{"compound": "[Rh(C₃H₄N₂)(H₂O)₅]3+ in water", "system": "octahedral, singlet, ligand bound by 1 ring N, protonated at ring N; ligand, in any protonation state: pyrazole", "method": "ωB97M-V/SMD//B3LYP-D4 with no outer waters", "Wiberg bond order between rhodium and the coordinated ring nitrogen": 0.51, "lowest Rh–H2O bond order (Wiberg)": 0.29, "WBI_max(Rh–OH₂)": 0.37}